First-principles data

## monoclinic AgGa2Al5 [C2/m, #12]
LDA results
density of states within about 0.4 eV of the Fermi level: 0.356 states/eV per atom

## orthorhombic Ca2MgZn4Al3 [C222, #21]
PBEsol results
density of states within about 0.4 eV of the Fermi level: 0.426 states/eV per atom

## monoclinic ordered Al0.5In0.25Ga0.25N [Cm, #8]
HSE06 results
remark: doubtful: it includes the strain energy of another functional's geometry
energy of mixing from AlGaN2 and AlInN2 in the P3m1 structure: 4.191 meV/atom

## ordered Hf0.6Zr0.2Ti0.2Se2, substitutional Sb on the Se site (site 2 of 10) in a sheet, 1/20 substitution
r²SCAN+D3(BJ)-ATM results
remark: doubtful
work function: 5.58 eV

## tetragonal WMn2Si [P4/mmm, #123], substitutional As on the Si site, 1/8 substitution
r2SCAN results
computed gap between filled and empty levels: 0.000 eV

## (100)-oriented tetragonal YPt2Cu surface [I4/mmm, #139], 10.2 Å thin film
r2SCAN results
surface energy: 1.63 J/m2

## cubic Ti4Co7Ge6 [Im-3m, #229], neutral O interstitial defect, supercell of 34 atoms
PBEsol results
remark: doubtful: the average over energy may be far from the value at the Fermi level itself, and can even change the other way
density of states within about 0.4 eV of the Fermi level: 0.741 states/eV per atom

## trigonal Ga3AlN3P [P3m1, #156], neutral vacancy on the Ga sublattice (site 4 of 6), supercell of 48 atoms
PBEsol results
density of states within about 0.4 eV of the Fermi level: 0.169 states/eV per atom

## (010)-oriented orthorhombic Y2FeNiGe4 surface [Amm2, #38], 6.1 Å thin film
PBEsol results
remark: doubtful: the cells may differ in a second way, such as a distortion that only some of them made, so their differences needn't come from the stated change
work function: 4.16 eV

## orthorhombic ordered MgPb2S2.5Se0.5 [Pmm2, #25], neutral vacancy on the S sublattice (site 2 of 5), 24-atom cell, chemical potentials of the pure elements
HSE06 results
defect formation energy: 2.54 eV

## Mg2Zn2SnSiO8 [C2/m]
PBEsol results
energy of formation: -2.15 eV/atom

## Cs2ZnPo2 [C2/c], Ba substituting for Cs, 1 in 12
HSE06 results
computed widest gap near the Fermi level: 1.727 eV
computed gap between filled and empty levels: 0.000 eV

## hexagonal NbNiB [P-62m, #189]
PBEsol results
remark: doubtful: the average over energy may be far from the value at the Fermi level itself, and can even change the other way
density of states within about 0.4 eV of the Fermi level: 0.583 states/eV per atom

## (110)-oriented tetragonal La3ZnIn2 surface [P4/mmm, #123], 5.3 Å thin film
HSE06 results
remark: doubtful: it includes the strain energy of another functional's geometry
surface energy: 0.83 J/m2

## monoclinic ordered Mg2TiSi0.5Ge0.5N4 [Pm, #6]
PBEsol results
volume: 11.8 Å³/atom

## monoclinic CaH2PbO2Br2 [Cm, #8], substitutional Te on the Br site (site 2 of 2), 1/8 substitution
BEEF-vdW results
remark: doubtful: it includes the strain energy of another functional's geometry
substitution energy: 2.91 eV

## monoclinic ZrNbNiP [P21/m, #11], neutral vacancy on the Zr sublattice, 32-atom cell, chemical potentials of the pure elements
PBEsol results
defect formation energy: 4.32 eV

## Hf9TiIn2 [P4/mmm], Ta substituting for Hf (site 2 of 4), 1 in 18
MS-PBEl results
density of states within about 0.4 eV of the Fermi level: 1.042 states/eV per atom

## trigonal MgScSe2 [P-3m1, #164], neutral native Se interstitial, 36-atom cell, chemical potentials of the pure elements
r2SCAN results
defect formation energy: 1.41 eV

## ZrTaN3 [Pnma], (100) surface, 5.7 Å film
HSE06 results
ionization energy: 6.19 eV

## stishovite (SiO2) [P42/mnm], Se substituting for Si, 12.5% Se
HSE06 results
lattice constant a: 4.254 Å
lattice constant c: 2.720 Å
mean distance from the doped site to its 6 nearest neighbours: 1.951 Å
change in volume per atom: 5.826 %

## (10-10)-oriented hexagonal Y3NiGa3Si2 surface [P-62m, #189], 17.6 Å thin film
HSEsol results
density of states within about 0.2 eV of the Fermi level: 0.347 states/eV per atom

## (10-10)-oriented hexagonal Y3Pt2AuZn3 surface [P-62m, #189], 6.3 Å thin film
PBEsol results
density of states within about 0.2 eV of the Fermi level: 0.629 states/eV per atom

## (10-10)-oriented hexagonal MgZr6Bi2 surface [P-62m, #189], 6.7 Å thin film
LDA results
density of states within about 0.2 eV of the Fermi level: 1.405 states/eV per atom

## tetragonal MgBeSn2P4 [I-4, #82]
LDA results
remark: doubtful: it includes the strain energy of another functional's geometry
energy of formation: -0.25 eV/atom

## rhombohedral BaAgZn2 [R-3m, #166], neutral N interstitial defect, supercell of 32 atoms
PBEsol results
density of states within about 0.4 eV of the Fermi level: 0.550 states/eV per atom

## LiScTi2O6 [Pmc21]
SevenNet-l3i5 (machine-learned potential) results
energy of formation: -3.05 eV/atom

## (100)-oriented orthorhombic LaBi2Sb2 surface [Cmcm, #63], 6.7 Å thin film
r2SCAN results
density of states within about 0.2 eV of the Fermi level: 0.354 states/eV per atom

## hexagonal ZrMn6AlIn5 [P-6m2, #187]
PBEsol results
volume: 16.4 Å³/atom

## TiIn, slab model of the (001) surface, film thickness ca. 10 Å, Miller–Bravais indices {10-10} in the hexagonal parent, Au substitution at the outermost In positions
HSE06 results
remark: doubtful: the run may have ended in a false, metastable or unconverged electronic or spin state
net moment: 0.47 μB/atom

## CaMgSc4O8 [R3m], neutral Sc vacancy (6-fold site), 28-atom cell, from the pure elements
PBEsol results
defect formation energy: 13.03 eV

## Co2FeGe [Pm-3m]
MS-PBEl results
remark: doubtful
spin polarisation near the Fermi level: -13.10 %